{"formula": "L10 FePt", "sg": "P4/mmm, no. 123", "xc": "PBEsol with spin-orbit coupling in second variation", "orbital moment of the most magnetic atom in PBEsol [μB]": 0.065}